interstitial O₂ in a-InGaZnO with In:Ga:Zn = 5:1:3, next to a void, where at charge 0 it settles as molecular O₂ in the triplet state, both O atoms lacking bonds to metal cations
functional: HSE06 (relaxed in HSE06)
remark: a learned potential made the glass; not checked against measurements, and a related check on crystals missed; one site in one model; includes a lasting rearrangement of the glass
(0/2-) thermodynamic transition level below the conduction band edge: 0.18 eV
(-/2-) thermodynamic transition level below the conduction band edge: -0.07 eV

vacant O site in amorphous In–Ga–Zn oxide (In:Ga:Zn = 1:1:2), site-averaged value
functional: HISS
remark: a learned potential made the glass; not checked against measurements; some of its traps are shallow in r2SCAN, and may ionise in a larger cell
(2+/0) thermodynamic transition level below the conduction band edge: 0.35 eV
energy separation EC − ET for the +2/0 transition, each charge state having made any downhill hop: 0.25 eV
+2/0 thermodynamic charge-state transition level below the conduction band minimum, one site for both charges: 0.43 eV

interstitial O₂ in a-InGaZnO with In:Ga:Zn = 1:2:1, at a site beside a void where it rests at charge 0 as a triplet O2 molecule, with O bonded to In at 2.59 Å, and O bonded to In at 2.45 Å
functional: r2SCAN
remark: a learned potential made the glass; not checked against measurements, and a related check on crystals missed; one site in one model; includes a lasting rearrangement of the glass
(0/-) thermodynamic transition level below the conduction band edge: 1.11 eV
(-/2-) thermodynamic transition level below the conduction band edge: 0.23 eV

oxygen vacancy in amorphous indium–gallium oxide (In:Ga atomic ratio 1:2), 180-atom supercell, sample 7
functional: r2SCAN
remark: a learned potential made the glass; not checked against measurements; the RPA puts such levels lower in energy
(+2/0) charge transition level below the conduction band minimum, between the most stable site of each charge state: -0.29 eV

oxygen vacancy in low-density amorphous InGaZnO₄ (5.24 g/cm³), O coordination 2 In + 2 Zn, mean of 3 sites
functional: HSE06
remark: a learned potential made the glass; not checked against measurements; the RPA puts such levels lower in energy
(2+/0) thermodynamic transition level below the conduction band edge: 0.33 eV
energy separation EC − ET for the +2/0 transition, each charge state having made any downhill hop: 0.02 eV
+2/0 thermodynamic charge-state transition level below the conduction band minimum, one site for both charges: 0.33 eV

an O vacancy in amorphous In-Ga-Zn oxide (In:Ga:Zn = 4:2:3), mean over sites
functional: HSE06 (relaxed in HSE06)
remark: a learned potential made the glass; not checked against measurements; the RPA puts such levels lower in energy; leaves out sites that trap nothing, so probably too deep for the whole film; some of its traps are shallow in r2SCAN, and may ionise in a larger cell
(2+/0) thermodynamic transition level below the conduction band edge: -0.18 eV
energy separation EC − ET for the +2/0 transition, each charge state having made any downhill hop: -0.36 eV

one F atom replacing one O atom in a-Ga₂O₃, Ga–O bond distances of 1.83, 1.91 and 1.92 Å at this oxygen site before the defect is introduced
functional: r2SCAN
remark: a learned potential made the glass; not checked against measurements; one site in one model; the ion has left its site, so it's more like an interstitial near a neutral vacancy
(+/-) thermodynamic transition level below the conduction band edge: -0.25 eV

oxygen interstitial defect in a-Ga-Zn-O, Ga/Zn = 5/1, site relaxing to an O–O peroxide dimer in the 0 charge state, with neighbors Ga at 1.88 Å and Zn at 2.33 Å on one end, Ga at 1.96 Å and Zn at 2.05 Å on the other
functional: DD-PBE0
remark: a learned potential made the glass; not checked against measurements, and a related check on crystals missed; a single hole may be bound too weakly; one site in one model
(0/-) thermodynamic transition level below the conduction band edge: 1.44 eV
(-/2-) thermodynamic transition level below the conduction band edge: 2.34 eV
(0/-) thermodynamic transition level above the valence band edge: 3.24 eV
(-/2-) thermodynamic transition level above the valence band edge: 2.35 eV

interstitial O₂ in a-InGaZnO with In:Ga:Zn = 1:4:1, next to a void, where at charge 0 it settles as molecular O₂ in the triplet state, both O atoms lacking bonds to metal cations
functional: HSE06
remark: a learned potential made the glass; not checked against measurements, and a related check on crystals missed; one site in one model
(0/2-) thermodynamic transition level below the conduction band edge: 0.36 eV
(0/-) thermodynamic transition level below the conduction band edge: 0.10 eV
(-/2-) thermodynamic transition level below the conduction band edge: 0.61 eV

N on O's site in amorphous In-Zn oxide (In:Zn = 1:1), at an O site originally bonded to Zn at 1.87 Å, Zn at 1.95 Å, In at 2.03 Å
functional: DD-PBE0
remark: a learned potential made the glass; not checked against measurements, and a related check on crystals missed; one site in one model
(+/-) thermodynamic transition level below the conduction band edge: 0.70 eV
(+/-) thermodynamic transition level above the valence band edge: 2.03 eV

fluorine-on-oxygen substitutional defect in amorphous indium-gallium-zinc oxide (In:Ga:Zn molar ratio of 2:3:1), at the oxygen site bound to gallium at 1.85 and 2.02 Å and to indium at 2.09 Å before defect formation
functional: HSE06
remark: a learned potential made the glass; not checked against measurements; one site in one model
(+/-) thermodynamic transition level below the conduction band edge: -1.26 eV

O vacancy capturing one H in amorphous Ga-Zn-O (Ga:Zn = 1:1), mean over the 4 sites having 1 Ga and 3 Zn as neighbours
functional: HSE06
remark: a learned potential made the glass; not checked against measurements; the RPA puts such levels lower in energy; some of its traps are shallow in r2SCAN, and may ionise in a larger cell
(+/-) thermodynamic transition level below the conduction band edge: -0.33 eV
energy separation EC − ET for the +1/-1 transition, each charge state having made any downhill hop: -0.38 eV

O vacancy occupied by two H in amorphous In-Ga-Zn oxide with In:Ga:Zn = 1:3:6, site-averaged value
functional: DD-PBE0
remark: a learned potential made the glass; not checked against measurements
(2+/0) thermodynamic transition level below the conduction band edge: 0.20 eV
energy separation EC − ET for the +2/0 transition, each charge state having made any downhill hop: 0.28 eV

single O₂ molecule in an interstitial position in amorphous 1:1 In-Ga oxide, at a site beside a void where it rests at charge 0 as a triplet O2 molecule, with O bonded to In at 2.43 Å, and O bonded to In at 2.42 Å
functional: r2SCAN
remark: a learned potential made the glass; not checked against measurements, and a related check on crystals missed; one site in one model
(0/2-) thermodynamic transition level below the conduction band edge: 0.33 eV
(0/-) thermodynamic transition level below the conduction band edge: 0.62 eV
(-/2-) thermodynamic transition level below the conduction band edge: 0.03 eV

peroxide center from intrinsic hole trapping (q = +2) in amorphous indium-gallium-zinc oxide with a metal atom ratio of 2:1:2, VBM-site average
functional: HSE06
remark: a learned potential made the glass; not checked against measurements, and a related check on crystals missed
(2+/0) thermodynamic transition level below the conduction band edge: 1.51 eV
(2+/0) thermodynamic transition level above the valence band edge: 0.83 eV

interstitial H in amorphous In-Ga-Zn-O with an In:Ga:Zn atomic ratio of 2:2:1, 168-atom supercell, sample 4
functional: HISS
remark: a learned potential made the glass; not checked against measurements
position of the (+1/-1) defect level below the bottom of the conduction band (energetically most favourable site for each charge, hydride centres only at -1): -0.33 eV
(+1/-1) charge transition level below the conduction band minimum, between the most stable site of each charge state: 0.15 eV

interstitial H in amorphous In-Ga-Zn-O with an In:Ga:Zn atomic ratio of 1:3:2, 168-atom supercell, sample 6
functional: HISS
remark: a learned potential made the glass; not checked against measurements
position of the (+1/-1) defect level below the bottom of the conduction band (energetically most favourable site for each charge, hydride centres only at -1): -0.15 eV
(+1/-1) charge transition level below the conduction band minimum, between the most stable site of each charge state: 0.03 eV

interstitial O in amorphous In2O3, at a site where it rests at charge 0 as a peroxide ion, with O bonded to In at 2.22 Å, In at 2.28 Å, In at 2.34 Å, and O bonded to In at 2.15 Å, In at 2.51 Å
functional: HSE06
remark: a learned potential made the glass; not checked against measurements, and a related check on crystals missed; a single hole may be bound too weakly; one site in one model
(0/-) thermodynamic transition level below the conduction band edge: 0.16 eV
(-/2-) thermodynamic transition level below the conduction band edge: 0.65 eV
(0/-) thermodynamic transition level above the valence band edge: 1.82 eV
(-/2-) thermodynamic transition level above the valence band edge: 1.33 eV

oxygen interstitial defect in a-In-Zn-O, In/Zn = 1/2, at a site where it rests at charge 0 as a peroxide ion, with O bonded to Zn at 1.95 Å, Zn at 2.30 Å, In at 2.31 Å, and O bonded to Zn at 1.93 Å, Zn at 2.11 Å, Zn at 2.41 Å
functional: r2SCAN
remark: a learned potential made the glass; not checked against measurements, and a related check on crystals missed; the RPA puts such levels lower in energy; one site in one model
(0/2-) thermodynamic transition level below the conduction band edge: 0.40 eV

oxygen interstitial defect in a-Ga-Zn-O, Ga/Zn = 1/5, at a site where it rests at charge 0 as a peroxide ion, with O bonded to Ga at 1.93 Å, Zn at 2.03 Å, Zn at 2.18 Å, and O bonded to Zn at 2.07 Å, Ga at 2.25 Å
functional: HSE06
remark: a learned potential made the glass; not checked against measurements, and a related check on crystals missed; a single hole may be bound too weakly; one site in one model
(0/-) thermodynamic transition level below the conduction band edge: 1.11 eV
(-/2-) thermodynamic transition level below the conduction band edge: 1.35 eV
(0/-) thermodynamic transition level above the valence band edge: 1.41 eV
(-/2-) thermodynamic transition level above the valence band edge: 1.18 eV

free-standing ML h-BN containing the In_B–H adatom complex
functional: r2SCAN+rVV10
remark: the conduction band edge is a weakly bound state; such values missed their lab check
(+/0) thermodynamic transition level below the conduction band edge: 5.71 eV
(0/-) thermodynamic transition level below the conduction band edge: 2.76 eV

amorphous indium gallium oxide (In:Ga = 1:5) with self-trapped holes forming a peroxide defect of charge +2, on atoms within a few Å of an O site at the top of the valence band, originally bonded to Ga at 1.77 Å, Ga at 1.79 Å
functional: DD-PBE0
remark: a learned potential made the glass; not checked against measurements, and a related check on crystals missed; one site in one model
(2+/0) thermodynamic transition level below the conduction band edge: 2.70 eV
(2+/0) thermodynamic transition level above the valence band edge: 1.64 eV

nitrogen-on-oxygen substitutional defect in amorphous indium-gallium-zinc oxide (In:Ga:Zn molar ratio of 5:1:6), first shell of the O site before the defect is introduced: Ga at 1.84 Å, In at 2.06 and 2.16 Å
functional: HSE06
remark: a learned potential made the glass; not checked against measurements, and a related check on crystals missed; the RPA puts such levels lower in energy; one site in one model
(+/-) thermodynamic transition level below the conduction band edge: 0.90 eV

fluorine-on-oxygen substitutional defect in amorphous indium-gallium-zinc oxide (In:Ga:Zn molar ratio of 10:1:1), at the oxygen site with four indium nearest neighbours at 2.15, 2.15, 2.21 and 2.21 Å prior to defect formation
functional: HSE06
remark: a learned potential made the glass; not checked against measurements; one site in one model
(+/-) thermodynamic transition level below the conduction band edge: -1.92 eV

one N atom replacing one O atom in amorphous Ga-Zn oxide (Ga:Zn atomic ratio 2:1), O site, original bond lengths Ga–O 1.94 Å, Zn–O 1.97 Å, Zn–O 1.98 Å, Ga–O 2.13 Å
functional: DD-PBE0
remark: a learned potential made the glass; not checked against measurements, and a related check on crystals missed; one site in one model
(+/-) thermodynamic transition level below the conduction band edge: 2.50 eV
(+/-) thermodynamic transition level above the valence band edge: 1.93 eV

interstitial O in amorphous In-Ga-Zn-O with an In:Ga:Zn atomic ratio of 1:1:4, at a site where it rests at charge 0 as a peroxide ion, with O bonded to Zn at 2.03 Å, Zn at 2.10 Å, Zn at 2.11 Å, and O bonded to Zn at 1.96 Å, In at 2.26 Å
functional: HSE06
remark: a learned potential made the glass; not checked against measurements, and a related check on crystals missed; the RPA puts such levels lower in energy; one site in one model
(0/2-) thermodynamic transition level below the conduction band edge: 0.72 eV

interstitial O in amorphous In-Ga-Zn-O with an In:Ga:Zn atomic ratio of 3:1:1, at a site where it rests at charge 0 as a peroxide ion, with O bonded to Zn at 1.96 Å, In at 2.22 Å, In at 2.26 Å, and O bonded to Ga at 2.03 Å, Zn at 2.05 Å, In at 2.59 Å
functional: HSE06
remark: a learned potential made the glass; not checked against measurements, and a related check on crystals missed; the RPA puts such levels lower in energy; one site in one model
(0/2-) thermodynamic transition level below the conduction band edge: 0.85 eV

amorphous indium gallium oxide (In:Ga = 2:1) with self-trapped holes forming a peroxide defect of charge +2, on atoms within a few Å of an O site at the VBM, initial O–In bond lengths 2.02, 2.07 and 2.14 Å
functional: r2SCAN
remark: a learned potential made the glass; not checked against measurements, and a related check on crystals missed; one site in one model
(2+/0) thermodynamic transition level below the conduction band edge: 1.33 eV
(2+/0) thermodynamic transition level above the valence band edge: 0.21 eV

interstitial O in amorphous In-Ga-Zn-O with an In:Ga:Zn atomic ratio of 2:1:3, at a site where it rests at charge 0 as a peroxide ion, with O bonded to Zn at 1.95 Å, Zn at 2.13 Å, In at 2.24 Å, and O bonded to Zn at 2.02 Å, Ga at 2.16 Å, Zn at 2.47 Å
functional: HSE06
remark: a learned potential made the glass; not checked against measurements, and a related check on crystals missed; the RPA puts such levels lower in energy; one site in one model; includes a lasting rearrangement of the glass
(0/2-) thermodynamic transition level below the conduction band edge: 0.57 eV

vacant O site in amorphous In–Ga–Zn oxide (In:Ga:Zn = 2:1:1), 171-atom supercell, sample 2
functional: r2SCAN
remark: a learned potential made the glass; not checked against measurements; the RPA puts such levels lower in energy; corrected for the glass's own relaxation
(+2/0) charge transition level below the conduction band minimum, between the most stable site of each charge state: -0.57 eV

one N atom replacing one O atom in amorphous Ga-Zn oxide (Ga:Zn atomic ratio 1:2), at the oxygen site bound to gallium at 1.86 and 1.87 Å and to zinc at 2.00 Å before defect formation
functional: HSE06 (relaxed in HSE06)
remark: a learned potential made the glass; not checked against measurements, and a related check on crystals missed; the RPA puts such levels lower in energy; one site in one model
(+/-) thermodynamic transition level below the conduction band edge: 1.21 eV

oxygen interstitial defect in a-In-Zn-O, In/Zn = 1/3, at a site where it rests at charge 0 as a peroxide ion, with O bonded to Zn at 1.99 Å, In at 2.20 Å, In at 2.52 Å, and O bonded to Zn at 1.95 Å, In at 2.14 Å
functional: r2SCAN
remark: a learned potential made the glass; not checked against measurements, and a related check on crystals missed; a single hole may be bound too weakly; one site in one model
(0/-) thermodynamic transition level below the conduction band edge: 0.20 eV
(-/2-) thermodynamic transition level below the conduction band edge: 0.38 eV
(0/-) thermodynamic transition level above the valence band edge: 0.82 eV
(-/2-) thermodynamic transition level above the valence band edge: 0.63 eV